Computed values

Formula & Case & Functional & Post-reaction HOMO level of the slab relative to E_vac (any gaseous by-product removed) [eV] & E_LUMO of the reacted slab vs. vacuum (any gas-phase product removed) [eV] & net change over the step in the simulation cell's out-of-plane dipole (positive outwards, initial surface to final surface, any gas-phase product removed) [e Å] \\
\hline
α-cristobalite SiO₂(101) with a single-silanol density of 4.9 nm⁻² & reaction O-GaMe2* + Me2NNH2 → O-GaMe(NHNMe2)* + CH4 (co-reactant's ligand exchange; following O-H* + GaMe3 → O-GaMe2* + CH4; the grafted Ga is bonded to one O and one OH of the surface), 1.63 nm² supercell & r2SCAN+rVV10 & -5.94 & -1.17 & 0.74 \\